Computed values

Formula, System, Functional, Remark, Result
HfO2:Y (6.25 cat%) in the monoclinic P21/c phase with compensating V_O on 1.56% of sites, "in-plane lattice fixed to the polar phase's (001) plane at -3% biaxial strain, most stable orientation of this phase, one Hf30Y2O63 special quasirandom structure", DFT-r2SCAN, not checked against measurements, energy relative to the polar Pca21 film -38.3 meV per formula unit
non-crystalline In–Ga–Zn oxide with [In]:[Ga]:[Zn] = 4:1:1, "O atom (bonded to 3 In and 1 Zn at 1.93 to 2.48 Å), pristine structure from quench run 7", DFT-r2SCAN, such values missed their lab check; a learned potential made the glass, quadrupole coupling C_Q of ¹⁷O 3.28 MHz; field-gradient asymmetry η 0.43
Hf0.5Zr0.5O2 in the tetragonal P42/nmc phase with 3.12% anion-site N substitution and compensating vacancies on 1.56% of the O sites, "in-plane lattice fixed to the polar phase's (111) plane at +2% biaxial strain, most stable orientation of this phase, one Hf16Zr16O61N2 special quasirandom structure", DFT-r2SCAN, "not checked against measurements; the tetragonal cell is distorted, and is tetragonal only on average", mean optical permittivity 4.94
Pt on Si's site with added H near the interface of SiO2 on Si0.75Ge0.25(001) strained to Si, distance from interface 1 into the Si0.75Ge0.25: 3.4 Å, DFT-HSE06, one site in one model, "net spin moment (charge state 0) 1 μB; largest Hirshfeld spin of one atom, on Pt (charge state 0) 0.23 μB"